ScZrGa₂Ge₂ [Amm2, #38], neutral scandium vacancy defect, periodic cell with 36 atoms | PBEsol | density of states within about 0.4 eV of the Fermi level: 0.434 states/eV per atom
NiCuAl₃ [P3m1, #156], iron incorporated on the nickel sublattice (site 3 of 3), 1 of 9 replaced | r2SCAN | density of states within about 0.4 eV of the Fermi level: 0.204 states/eV per atom